First-principles data

formula & space group & case & theory & result \\
\hline
Ti2ZnSb3 & P-4m2 & neutral Sb vacancy (5-fold site), 24-atom cell & SOGGA & density of states within about 0.4 eV of the Fermi level 0.744 states/eV per atom \\
ordered Cd$_{0.5}$Zn$_{0.5}$S$_{0.75}$Te$_{0.25}$ & #6 & neutral Zn on the Cd site (next to 3 S and 1 Te), 32-atom supercell & HSE & calculated widest gap near the Fermi level 1.653 eV; calculated gap between filled and empty levels 1.653 eV \\
MnPd$_3$Pt$_4$ & #139 & - & GGA-PBEsol & density of states within about 0.4 eV of the Fermi level 1.127 states/eV per atom; spin polarisation near the Fermi level 15.21 %; largest spin moment on one atom 3.667 μB \\
(11$\bar{2}$0)-oriented CrLiSe$_2$ surface & #166 & slab thickness = 7.3 Å & r²SCAN & largest spin moment on one atom 3.106 μB \\
Pd$_3$Pt$_5$ & #123 & - & r²SCAN & density of states within about 0.2 eV of the Fermi level 1.788 states/eV per atom \\
CoCu2Al4 & R-3m & neutral O interstitial, 28-atom cell & HSE & net spin moment of the cell 6.518 μB; largest spin moment on one atom 1.738 μB \\
HfO$_7$Sc$_2$Si & #8 & - & GGA-PBEsol & shear modulus (Hill average) 45.10 GPa; Young's modulus (Hill average) 121.2 GPa; Poisson's ratio (Hill average) 0.343 \\
(100)-oriented Al$_2$BaSn$_2$ surface & #139 & slab thickness = 7.0 Å & GGA-PBEsol & mean distance to the nearest neighbour 2.956 Å; distance between the film's outermost nuclei 4.897 Å; shortest distance between two atoms 2.775 Å \\
La5As4Sb & Immm & neutral As vacancy (site 2 of 2), 50-atom cell & GGA-PBEsol & density of states within about 0.4 eV of the Fermi level 0.235 states/eV per atom \\
AuKSSe & #87 & - & HSE & energy of mixing from KAuSe2 and KAuS2 in the P4/mbm structure 4.261 meV/atom \\
(11$\bar{2}$0)-oriented HgS$_3$Zn$_2$ surface & #160 & slab thickness = 7.8 Å & WC & ionization potential 6.03 eV \\
Ti3Nb2Al2C3 & R3m & neutral C vacancy (site 3 of 3), 40-atom cell & mTASK & density of states within about 0.4 eV of the Fermi level 0.365 states/eV per atom \\